First-principles data

[r2SCAN] B1 Ba2 Pt6 Sb1 (space group R-3m, #166), neutral vacancy on the Ba sublattice (V_Ba), supercell size: 30 atoms, reference: pure elements: E_f = 3.81 eV
[r2SCAN] C3 Hf1 Ta1 V1 (space group P3m1, #156), neutral vacancy on the Hf sublattice (v_Hf), supercell size: 24 atoms, reference: pure elements: E_f = 6.50 eV
[HSE06] Ag6 As5 Ba2 (space group I4/mmm, #139), neutral vacancy on the Ba sublattice (V_Ba), supercell size: 26 atoms, reference: pure elements (remark: doubtful: it includes the strain energy of another functional's geometry): E_f = 3.91 eV
[PBEsol] F6 Pd1 Sr1 (space group R-3, #148), neutral vacancy on the Sr sublattice (V_Sr), supercell size: 32 atoms, reference: pure elements: E_f = 12.41 eV
[rMS-RPBEl] As2 La4 S1 Te1 (space group Imma, #74), neutral vacancy on the La sublattice (V_La) (next to 3 As, 1 S and 2 Te), supercell size: 32 atoms, reference: pure elements (remark: doubtful: it includes the strain energy of another functional's geometry): E_f = 3.03 eV
[r2SCAN] As1 Ga2 P1 (space group P1, #1), neutral antisite As on the P sublattice (As_P) (site 2 of 4), supercell size: 32 atoms, reference: pure elements: E_f = 0.14 eV
[HSE06] Au1 Ba1 In1 Zn1 (space group R3m, #160), neutral antisite Zn on the Au sublattice (Zn_Au), supercell size: 32 atoms, reference: pure elements (remark: doubtful: it includes the strain energy of another functional's geometry): E_f = 0.87 eV
[r2SCAN] Br4 In1 K2 Na1 (space group P2/m, #10), neutral vacancy on the Na sublattice (V_Na), supercell size: 32 atoms, reference: pure elements: E_f = 3.27 eV
[r2SCAN+rVV10] Ag3 Ni3 Sn2 (space group Pmm2, #25), neutral vacancy on the Sn sublattice (V_Sn) (site 2 of 2), supercell size: 32 atoms, reference: pure elements: E_f = 1.81 eV
[r2SCAN] Si2GeSn (space group I212121), neutral Sn vacancy, 32-atom cell, from the pure elements: E_f = 3.36 eV
[r2SCAN+SOC] Hf1 P1 V2 (space group Cmcm, #63), neutral vacancy on the P sublattice (v_P), supercell size: 24 atoms, reference: pure elements (remark: doubtful: it includes the strain energy of another functional's geometry): E_f = 5.64 eV
[SOGGA11] In3 N7 Sc2 Y2 (space group C2/m, #12), neutral vacancy on the Y sublattice (V_Y), supercell size: 42 atoms, reference: pure elements (remark: doubtful: it includes the strain energy of another functional's geometry): E_f = 9.40 eV
[HSE06] Nb2VWC3 (space group R3m), neutral V vacancy, 28-atom cell, from the pure elements (remark: doubtful: it includes the strain energy of another functional's geometry): E_f = 4.14 eV
[LDA] BaPtGa3 (space group I4mm), neutral Ga vacancy (4-fold site), 25-atom cell, from the pure elements (remark: doubtful: it includes the strain energy of another functional's geometry): E_f = 1.64 eV
[PET-OMat-S (machine-learned potential)] Co1 Ga5 (space group I4/mcm, #140), neutral interstitial B atom (B_i), cobalt-rich, 24 atoms/cell: E_f = 1.65 eV
[PBEsol] NaCl-type tin arsenide, neutral vacancy on the Sn sublattice (V_Sn), tin-rich, 32 atoms/cell (remark: doubtful): E_f = 1.54 eV